DFT results

Crystal	Case	Functional	Shortest nonbonded distance from adsorbate H to surface Co [Å]
Si(nPr)Cl3 adsorbed on Co(0001), with a full layer of H in fcc hollows	coverage 1.19 per nm², intact	r2SCAN+rVV10	3.02